DFT results

According to HSE06, a (11-20) slab of CaPtP [P-6m2] (10.0 Å thick layer) has a theoretical energy band gap of 0.0 eV.
According to PBE0, Al2Ga2TeSeS2 [Cm] has a theoretical energy band gap of 2.5 eV.
According to HISS, TiNbO4 [I41md] has a theoretical energy band gap of 0.0 eV.
According to HSE06, a (110) slab of Ru2Rh2NiAl5 [P4mm] (4.2 Å thick layer) has a theoretical energy band gap of 0.0 eV.
At the MS2 level, ScPt5Sb [P4/mmm] shows a theoretical energy band gap of 0.0 eV.
According to HSE06, Hf5Rh4Cu [P4/mmm] has a theoretical energy band gap of 0.0 eV.
According to HSE06, a film, in (0001) orientation, of cobalt metal (~10 Å thick, outermost Co replaced by Rh) has a theoretical energy band gap of 0.0 eV.
According to HSE06, a nanosheet of NbCr2Se6 [C2/m] (layer count 1) has a theoretical energy band gap of 0.0 eV.
At the GLLB-SC level, a nanosheet of Ga4TeSeS2 shows a theoretical energy band gap of 2.4 eV.
At the HSE06 level, a (11-20) slab of La2RhSe [R-3m] (8.2 Å thick layer) shows a theoretical energy band gap of 0.0 eV.
According to MVS, a (100) slab of CaPtSiGe2 [I4mm] (17.4 Å thick layer) has a theoretical energy band gap of 0.0 eV.
At the HSE06 level, a (110) slab of Bi2Ge2O7 [C2/m] (11.3 Å thick layer) shows a theoretical energy band gap of 3.5 eV.
According to HISS, a film, in (001) orientation, of CoRh2Te4 (slab thickness of about 12 Å, indexed in the ordered cell, Te atoms nearest the surface replaced with S) has a theoretical energy band gap of 0.0 eV.
At the HISS level, a (110) slab of Ga2SiSe [I-42d] (10.0 Å thick layer) shows a theoretical energy band gap of 1.5 eV.
According to r²SCAN, Mn2CoPd8 [C2/m] has a theoretical energy band gap of 0.0 eV.
At the HLE17 level, a sheet of BiSeBr [P3m1] (4 layers) shows a theoretical energy band gap of 0.7 eV. Experimentally, bulk BiSeBr (Pnma) has an optical gap of 1.5 eV (light polarised E parallel to c).
At the HSE06 level, the (010) surface of InGa4AlSb6 [Cm] (19.6 Å film) shows a theoretical energy band gap of 1.2 eV.
At the HSE06 level, a film, in (10-10) orientation, of dihafnium silicide (~12 Å thick, outermost Hf replaced by Zr) shows a theoretical energy band gap of 0.0 eV.
At the HSE12s level, a (010) slab of Mg6S5Se [C2/m] (5.5 Å thick layer) shows a theoretical energy band gap of 1.6 eV.
According to HSE12s, a film, in (001) orientation, of CaCo4Sn6 (ca. 9 Å thick, in the ordered crystal's own setting) has a theoretical energy band gap of 0.0 eV.
At the r²SCAN level, a (10-11) slab of La2Y3 [R-3m] (9.3 Å thick layer) shows a theoretical energy band gap of 0.0 eV.
At the HSE06 level, ZnSiCS [P3m1] shows a theoretical energy band gap of 2.3 eV.
According to HSE06, the (11-20) surface of InSnSb [P3m1] (6.4 Å film) has a theoretical energy band gap of 0.0 eV.
At the HSE06 level, a film, in (0001) orientation, of AsTe2 (~11 Å thick, outermost Te replaced by S) shows a theoretical energy band gap of 0.0 eV.